First-principles data

- gas-phase protolysis Co(tmeda)Cl2 + HI → Co(tmeda)ClI + HCl, tmeda: tetramethylethylenediamine: ωB97X-D3(BJ) newly formed Co–I bond distance in product 1 2.53 angstrom, Mayer bond order of the new Co-I bond in the first product 0.91, net atomic charge of Co in the first product by Hirshfeld partitioning 0.23 e, length of the newly formed H–Cl bond in the second product 1.28 angstrom, Mayer bond index for the H-Cl bond formed in the second product 0.99